C2H5_ad on the molybdenum (110) facet already bearing Cp ligands at a surface density of 2.3 nm⁻², 1.75 nm² cell | rev-vdW-DF2 (remark: this method missed its lab check on clean surfaces; the clean surface's cell may differ in width) | E_ads − E_ads(clean surface), positive if weaker 0.11 eV
HCOO adsorbed on Ir(211) precovered with 1.6 hfac per nm², 1.82 nm² cell, hfac: hexafluoroacetylacetonate | r²SCAN+rVV10//rev-vdW-DF2 (remark: the same calculation in rev-vdW-DF2 missed its lab check on clean surfaces; the clean surface's cell may differ in width) | E_ads − E_ads(clean surface), positive if weaker -0.06 eV
CH3CH(CH3)OH* on tmm-precovered Ru(0001) (2.9 tmm/nm²), 1.02 nm² cell, tmm: trimethylenemethane | optB88-vdW//rev-vdW-DF2 (remark: the same calculation in rev-vdW-DF2 missed its lab check on clean surfaces; it binds differently on the clean surface) | E_ads − E_ads(clean surface), positive if weaker 0.51 eV
CH3CH2OH adsorbed on Rh(111) precovered with 1.9 acac per nm², 1.57 nm² cell, acac: acetylacetonate | optB88-vdW//rev-vdW-DF2 (remark: the same calculation in rev-vdW-DF2 missed its lab check on clean surfaces; the clean surface's cell may differ in width) | E_ads − E_ads(clean surface), positive if weaker -0.20 eV